Simulation summary

| Formula | Symmetry | Functional | Remark | Energy relative to the composition-weighted average of MoGe<sub>2</sub> and VGe<sub>2</sub> in their I4/mmm forms [meV/atom] |
|---|---|---|---|---|
| VMoGe4 | Cmmm | mBEEF | doubtful: it includes the strain energy of another functional's geometry | -0.337 |